First-principles data

compound & case & theory & remark & change in the interfacial barrier E$_C$ − E$_F$ on ferroelectric switching (P away from minus toward the electrode) [eV] \\
\hline
a shorted capacitor of tetragonal (P4mm) KNbO3 (001) between TiC(001) electrodes & 17 cation planes thick, ending in KO, rock-salt TiC strained to fit the film, abrupt single-domain model & PBEsol on r2SCAN+rVV10 geometries & the same calculation in r2SCAN+rVV10 missed its lab check; the electrode is strained by up to 8.1%; sensitive to the k-mesh; carriers spilled into the film in r2SCAN+rVV10, so barriers and fields reflect a pinned band edge, not the interface; includes any change in the interface's bonding & 0.63 \\